First-principles data

Compound; Space group; Case; Theory; Remark; Result
α-Al2O3; R-3c; Ge on Al's site next to Ge on Al's site, charge -1, spin 1/2, about C1 symmetry, nucleus: O with 3 Al at 1.85 to 1.98 Å and 1 Ge at 2.14 Å, 2.14 Å from the atom with the most spin; DD-PBE0 on HSE06 geometries; this charge is never the stable one; "isotropic ¹⁷O hyperfine constant A_iso -42.5 MHz; anisotropic ¹⁷O hyperfine coupling constant b (A∥ = a + 2b) -8.22 MHz; ¹⁷O quadrupole coupling constant 2.33 MHz; net unpaired spin inside the atomic Voronoi polyhedron 0.049 electrons"
polar orthorhombic hafnium(IV) oxide; #29; Ti on the Hf site, charge -1, spin 1/2, about C1 symmetry, nucleus: O with 3 Hf at 2.09 to 2.20 Å and 1 Ti at 2.18 Å, 2.18 Å from the atom with the most spin; r2SCAN on HSE06 geometries; "the electron may be partly the host's own; in a test radical the isotropic part was over 25% off the all-electron value"; "isotropic ¹⁷O hyperfine constant A_iso -0.13 MHz; anisotropic ¹⁷O hyperfine coupling constant b (A∥ = a + 2b) -2.26 MHz"
HfZrO4; Pc; Mg on Hf's site next to Sr on Hf's site, polar orthorhombic phase, Hf and Zr in alternate (001) planes, charge -1, spin 1/2, about C1 symmetry, nucleus: O with 2 Zr at 2.11 to 2.22 Å, 1 Hf at 2.18 Å, 1 Mg at 2.24 Å and 1 O at 2.40 Å, 3.14 Å from the atom with the most spin; r2SCAN on HSE06 geometries; "this charge is never the stable one; in a test radical the isotropic part was over 25% off the all-electron value"; "isotropic ¹⁷O hyperfine constant A_iso -22.8 MHz; anisotropic ¹⁷O hyperfine coupling constant b (A∥ = a + 2b) -15.6 MHz"